DFT results

Within MACE-MPA-0 (machine-learned potential), cubic HfRuIrAl [F-43m] is found to have a longitudinal speed of sound in a polycrystal of 5.217 km/s, a transverse speed of sound in a polycrystal of 2.726 km/s and an elastic Debye temperature of 364.4 K.
Within GGA-PBEsol, monoclinic Ga₂SeTeS [Cc] is found to have a longitudinal speed of sound in a polycrystal of 3.447 km/s, a transverse speed of sound in a polycrystal of 2.009 km/s and an elastic Debye temperature of 225.8 K.
Within GGA-PBEsol, cubic SrCaAgBi [F-43m] is found to have a longitudinal speed of sound in a polycrystal of 3.299 km/s, a transverse speed of sound in a polycrystal of 1.899 km/s and an elastic Debye temperature of 204.4 K.
Within r²SCAN, tetragonal FeCo₂Pd [P4mm] (remark: doubtful: it relaxed to a cell whose proportions differ from the given one's by over 8%) is found to have a longitudinal speed of sound in a polycrystal of 5.466 km/s, a transverse speed of sound in a polycrystal of 2.684 km/s and an elastic Debye temperature of 388.4 K.
Mg6HfO8 [Fm-3m] was studied in MACE-MPA-0 (machine-learned potential), where its longitudinal speed of sound in a polycrystal equals 7.170 km/s, its transverse speed of sound in a polycrystal equals 4.279 km/s and its elastic Debye temperature equals 637.3 K.
Within GGA-PBEsol, ScGaAu2O6 [P2/m] is found to have a longitudinal speed of sound in a polycrystal of 5.404 km/s, a transverse speed of sound in a polycrystal of 2.723 km/s and an elastic Debye temperature of 395.9 K.
monoclinic LuScHf₂Ge₈ [Cm] was studied in GGA-PBEsol, where its longitudinal speed of sound in a polycrystal equals 4.728 km/s, its transverse speed of sound in a polycrystal equals 2.856 km/s and its elastic Debye temperature equals 359.4 K.
cubic ScAuCo₄ [F-43m] was studied in SevenNet-l3i5 (machine-learned potential), where its longitudinal speed of sound in a polycrystal equals 4.510 km/s, its transverse speed of sound in a polycrystal equals 2.173 km/s and its elastic Debye temperature equals 305.9 K.
Within GGA-PBEsol, monoclinic TaNb₄W [C2/m] is found to have a longitudinal speed of sound in a polycrystal of 4.705 km/s, a transverse speed of sound in a polycrystal of 1.926 km/s and an elastic Debye temperature of 251.7 K.
Within r²SCAN, monoclinic Mg₂Cd₃Se₂S₃ [Cm] is found to have a longitudinal speed of sound in a polycrystal of 4.372 km/s, a transverse speed of sound in a polycrystal of 2.055 km/s and an elastic Debye temperature of 233.7 K.
monoclinic K₂Cu₂SeS [C2/m] was studied in GGA-PBEsol, where its longitudinal speed of sound in a polycrystal equals 4.494 km/s, its transverse speed of sound in a polycrystal equals 2.612 km/s and its elastic Debye temperature equals 306.6 K.
Hf4Sn2Bi3Sb3 [Fmm2] was studied in GGA-PBEsol, where its longitudinal speed of sound in a polycrystal equals 3.634 km/s, its transverse speed of sound in a polycrystal equals 1.946 km/s and its elastic Debye temperature equals 223.5 K.